Computed values

Within HSE06, a Ge dangling bond (backed by three Ge) with added F near the interface of GeO2 on Ge(001) (1.5 Å into the Ge from interface 2) (remark: one site in one model; shallow levels aren't counted; a lower structure may be missing) is found to have a defect charge stable across the Ge bandgap of 0.00 e.